Calculated properties

The (041) surface of Th2Cu2Tl (space group Cmmm) was studied in r2SCAN, where its work function φ equals 3.22 eV.